Computed values

| compound | space group | method | result |
|---|---|---|---|
| Sc4CoPd2Zn | R-3m | r²SCAN | d(log moment)/d(log volume) 1.20; K 104 GPa |
| YNbC2 | Pnma | HSE06 | calculated energy gap 0.00 eV |
| Cd3Ga2Te6 | C2 | r2SCAN+rVV10 | energy spacing of the two uppermost valence bands 0.01 eV |
| Tl2SrMgF6 (thallium strontium magnesium fluoride) | C2/m, #12 | r²SCAN | energy spacing of the two uppermost valence bands 0.01 eV |